| compound | case | functional | remark | core-level Ta 4f7/2 binding energy (from the Fermi level, calibrated to one measured line) [eV] |
|---|---|---|---|---|
| bare cubic TaN(100), distorted | surface Ta atom (bonded to 5 N, and to F of the adsorbate; 0.5 Å below the adsorbate-free surface's top heavy atom; one of 3 alike) beside reacted hexafluorobutadiene (split into C4F2 (on N and Ta) and 4 × F (on Ta)), coverage 0.65 per nm² | r²SCAN ΔSCF on r²SCAN+rVV10 geometries | its lab check passed, but had no case like this; the thin slab distorts; the surface is metastable, as it has a lower form; the slab is probably too thin, so it may be 0.4 eV off; its calibration, in a metal, may not carry over; other products may be lower | 24.26 |